monoclinic ZnCu2GeSeSTe2 in No. 8 was studied in DFT (PBEsol), where its lowest optical phonon frequency at Γ (imaginary shown as negative) equals 53.90 cm^-1.
Within hybrid DFT (HSE06), orthorhombic WHf2N in No. 71 is found to have a lowest optical phonon frequency at Γ (imaginary shown as negative) of 105.7 cm^-1.
Within DFT (r2SCAN), L10 FeNi (applied [001]–[100] shear of +2.4%) is found to have a lowest optical phonon frequency at Γ (imaginary shown as negative) of 210.8 cm^-1.
orthorhombic ZnBa2Ge in No. 38 was studied in MACE-MPA-0 (machine-learned potential), where its lowest optical phonon frequency at Γ (imaginary shown as negative) equals 53.98 cm^-1.
tetragonal Sn3Ge5 in No. 115 (+0.75% biaxial strain parallel to (110)) was studied in DFT (PBEsol), where its lowest optical phonon frequency at Γ (imaginary shown as negative) equals 46.86 cm^-1.
Within DFT (r2SCAN), orthorhombic GeSiC in No. 44 is found to have a lowest optical phonon frequency at Γ (imaginary shown as negative) of 133.9 cm^-1.
Within hybrid DFT (HSE06), monoclinic gadolinium orthovanadate in No. 13 (lattice fixed to that of GdTaO4) is found to have a lowest optical phonon frequency at Γ (imaginary shown as negative) of -95.81 cm^-1.
Within DFT (r2SCAN), orthorhombic NiLaO3 in No. 74 (applied [010]–[001] shear of +2.25%) is found to have a lowest optical phonon frequency at Γ (imaginary shown as negative) of 59.86 cm^-1.
Within DFT-LDA, cubic Li3Zn in No. 221 (lattice fixed to that of ZnAg3) is found to have a lowest optical phonon frequency at Γ (imaginary shown as negative) of 190.7 cm^-1.
epsilon-Ti2N in P42/mnm (+1.5% uniaxial strain along [110], other dimensions held) was studied in hybrid DFT (HSE06), where its lowest optical phonon frequency at Γ (imaginary shown as negative) equals 70.59 cm^-1.
Within DFT (r2SCAN), orthorhombic Al4PdNiRu4 in No. 38 ([001] axis strained uniaxially by -1.5%) is found to have a lowest optical phonon frequency at Γ (imaginary shown as negative) of -46.77 cm^-1.
Within DFT (PBEsol), tetragonal AlIn2AsSb2 in No. 119 is found to have a lowest optical phonon frequency at Γ (imaginary shown as negative) of 44.29 cm^-1, a κ_l,avg (300 K) of 11.96 W/(m·K), a basal-plane (⊥ c) lattice thermal conductivity at room temperature of 13.00 W/(m·K) and an average κ_L at room temperature (isotopically pure) of 12.02 W/(m·K).